First-principles data

Q: What does r²SCAN+rVV10 with HSE06 band edges give for I-42m Ag2ZnSnS4(103) grown on Pm-3m RbCaF3(110)?
A: The valence offset (film less substrate) is 4.33 eV and the conduction offset (film less substrate) is -3.06 eV.

Task: estimate the r²SCAN+rVV10 result for Im-3m Ta(100) on I-42d AgAlTe2(101).
Answer: shortest distance across 2.66 Å and interface dipole -0.358 eV

Q: What does r²SCAN+rVV10 with HSE06 band edges give for a WSeTe/WTe2 van der Waals heterostructure (remark: this method failed a lab check: barrier for holes)?
A: The hole barrier from the lower sheet into the upper is -0.0325 eV.

Q: What does r²SCAN+rVV10 give for Pm-3m PrCd(100) on top of Fm-3m ScSb(100)?
A: The work of separation is 1.58 J/m², the shortest distance across is 3.12 Å and the contact potential is -1.50 eV.

Q: What does r²SCAN+rVV10 give for Fm-3m Al(111) on C2/m Ca3V2O8(201)?
A: The shortest distance across is 1.86 Å and the interface dipole is 0.689 eV.

Q: What does r²SCAN+rVV10 with HSE06 band edges give for Al(111) on top of MgO(001) (rock salt type)?
A: The electron barrier is 2.64 eV.

Q: What does r²SCAN+rVV10 with HSE06 band edges give for I-42m Cu2HgSiTe4(001) grown on Cmcm InBr(010)?
A: The valence offset (film less substrate) is 0.0178 eV and the conduction offset (film less substrate) is -0.595 eV.

Q: What does r²SCAN+rVV10 give for P4/mmm Ba2Nb5O9(001) on Fm-3m TiN(100), fit 2?
A: The work of separation is 1.07 J/m², the shortest distance across is 2.29 Å and the contact potential is 0.420 eV.